BN (F-43m), Mo on B's site / r²SCAN / distance from the Mo atom to its nearest neighbour, N (charge +2) 1.82 Å / displacement of the Mo atom from the lattice site (charge +2) 0.04 Å / distance from the Mo atom to its nearest neighbour, N (charge 0) 1.84 Å / displacement of the Mo atom from the lattice site (charge 0) 0.15 Å / distance from the Mo atom to its nearest neighbour, N (charge -1) 1.87 Å / displacement of the Mo atom from the lattice site (charge -1) 0.17 Å